Calculated properties

r2SCAN+rVV10 run on aminated monoclinic HfO2(001), with 3.8 bridging NH2 and 3.8 bridging OH per nm², reaction N-H* + MoO2Cl2 → N-MoO2Cl* + HCl at a full inhibitor layer of aniline (bound by aniline + NH2* → C6H6N* + NH3; 3.8 per nm²), less one molecule per cell,, 1.06 nm² cell (remark: not checked against measurements; the slab has a lower form) finished: reaction energy from the separated reactants to the adsorbed products = -1.14 eV, ΔEr for non-interacting reactants going to non-interacting products = -0.44 eV
RPBE//r2SCAN+rVV10 run on bare Cu(111), reaction C8H17S* + H2O → OctSH + OH* at a full inhibitor layer of 1-octanethiol (bound by OctSH → C8H17S* + ½ H2; 6.1 per nm²), 1.48 nm² cell (remark: r2SCAN+rVV10 missed its lab check on layers' densities and losses) finished: reaction energy from the separated reactants to the adsorbed products = 1.80 eV, ΔEr for non-interacting reactants going to non-interacting products = -0.66 eV, energy of the separated products relative to the separated reactants, with surface annealing = -0.91 eV, desorption energy of the gaseous by-product = -2.46 eV
RPBE//r2SCAN+rVV10 run on O-terminated TiN(111) with 1 ML O on the sites of the next N layer and H on 1/3 of the O atoms, reaction C5H13O2Si* + H2 → C5H14O2Si + H* at a full inhibitor layer of trimethoxy(propyl)silane (bound by Si(nPr)(OMe)3 + H* → SiC5H13O2* + CH4O; 1.8 per nm²), 1.62 nm² cell (remark: r2SCAN+rVV10 missed its lab check on layers' densities and losses) finished: reaction energy from the separated reactants to the adsorbed products = 0.74 eV, ΔEr for non-interacting reactants going to non-interacting products = 0.12 eV, desorption energy of the gaseous by-product = -0.62 eV
r2SCAN+rVV10 run on W (110), bare, reaction MoCl5 → MoCl4* + Cl* at a full inhibitor layer of phenylphosphonic acid (bound by PhPO3H2 → PC6H6O3* + ½ H2; 2.0 per nm²), 1.48 nm² cell (remark: not checked against measurements) finished: reaction energy from the separated reactants to the adsorbed products = -2.52 eV
optB88-vdW//r2SCAN+rVV10 run on amorphous SiO2 with 4.1 OH per nm², reaction O-H* + Ru(EtCp)2 → O-Ru(EtCp)* + EtCpH (Ru(EtCp)2 = bis(ethylcyclopentadienyl)ruthenium) at a full inhibitor layer of (dimethylamino)dimethyl(3,3,3-trifluoropropyl)silane (bound by SiMe2(C2H4CF3)(NMe2) + H* → SiC5H10F3* + C2H7N; 2.1 per nm²), less one molecule per cell,, 1.45 nm² cell (remark: not checked against measurements; one patch of a glass that a learned potential made; the slab has a lower form) finished: reaction energy from the separated reactants to the adsorbed products = -0.15 eV, ΔEr for non-interacting reactants going to non-interacting products = 1.37 eV
optB88-vdW//r2SCAN+rVV10 run on Ru (0001), bare, reaction Ru(tmm)(CO)3 → Ru(tmm)(CO)2* + CO* (Ru(tmm)(CO)3 = tricarbonyl(trimethylenemethane)ruthenium) at a full inhibitor layer of benzenethiol (bound by PhSH → C6H5S* + ½ H2; 1.9 per nm²), less one molecule per cell,, 1.57 nm² cell (remark: not checked against measurements; the inhibitors move aside, over an unknown barrier) finished: reaction energy from the separated reactants to the adsorbed products = -3.31 eV